DFT results

[rev-vdW-DF2//r2SCAN+rVV10] amorphous HfO2 surface with an OH density of 6.7 nm⁻², reaction O-H* + HfCp2Cl2 → O-Hf(C5H5)2Cl* + HCl (HfCp2Cl2 = dichlorobis(cyclopentadienyl)hafnium) at a full inhibitor layer of butanethiol (bound by BuSH + OH* → C4H9S* + H2O; 3.3 per nm²), less one molecule per cell,, surface cell area 1.19 nm² (remark: not checked against measurements; one patch of a glass that a learned potential made): reaction energy including product desorption, relative to the separated reactants = -0.06 eV
[B3LYP-D4/C-PCM with no outer waters] triply charged cation [Ni(H2O)6]³⁺ in water, six-coordinate octahedral, total spin 1/2: d(O–H) of the most positively charged hydrogen = 0.979 Å, zero-point vibrational energy = 407.7 kJ mol⁻¹, CN_Ni = 6
[binary-encounter-Bethe (BEB) theory on Hartree-Fock orbitals with an ωB97M-V threshold] gaseous [TaF5]2, name: tantalum pentafluoride dimer (remark: not checked against measurements; its ionization threshold is unsure; Hartree-Fock's electronic state may differ from DFT's): maximum total electron-impact ionization cross section = 14.9 Å², incident electron energy at maximum ionization cross section = 130 eV
[HSE06] wurtzite Zn0.67Mg0.33O with La on 8.33% of the cation sites and compensating vacancies on 4.17% of the cation sites, stress-free, one quasi-random Zn26Mg16La4O48 cell (remark: not checked against measurements): clamped static relative permittivity perpendicular to the c axis = 9.08, static dielectric constant along c at fixed strain = 11.14
[HSE06] diamond cubic silicon (Fd-3m, No. 227), Zn(Si)–Cu(i), charge 0, spin 1/2, about Cs symmetry, nucleus: Si with 3 Si at 2.34 to 2.36 Å, 1 Zn at 2.42 Å and 1 Cu at 2.64 Å, 3.93 Å from the atom with the most spin (remark: rough, as it's sensitive to the k-mesh; the isotropic part lacks core polarization): ²⁹Si isotropic hyperfine coupling constant = 10.9 MHz, ²⁹Si anisotropic hyperfine parameter b (with A∥ = a + 2b) = -0.87 MHz
[RPBE//r2SCAN+rVV10] clean TiN(100) surface, reaction EtOH → C2H5O* + H* (by C-H scission, on the surface's metal atoms; EtOH = ethanol), surface cell area 1.16 nm² (remark: r2SCAN+rVV10 missed its lab check on barriers): barrier height measured from the adsorbed state = 2.06 eV, ETS − E(separated reactants) = 2.00 eV
[PBEsol on rescaled r2SCAN geometries] molybdenum phosphide (MoP) (P-6m2, No. 187), self-supporting film (orientation (0001), thickness 1.11 nm), 7 atomic layers thick, Mo-terminated top and bottom, top side covered with 5.5 ordered O adatoms per nm² (remark: this method missed its lab check on elements' work functions): work function Φ averaged over both faces = 4.51 eV
[HSE06] C (Fd-3m), N on C's site next to a vacancy of C, charge -1, spin 1, about C3v symmetry, nucleus: C with 4 C at 1.53 to 1.55 Å, 2.44 Å from the atom with the most spin, mean of 3 alike: smallest-magnitude principal value of the ¹³C hyperfine tensor = 11.8 MHz, ¹³C hyperfine tensor eigenvalue with the second-largest absolute value = 12.0 MHz, ¹³C hyperfine principal value Azz (largest in magnitude) = 17.2 MHz, core-polarization correction to the ¹³C Fermi-contact hyperfine coupling = -1.60 MHz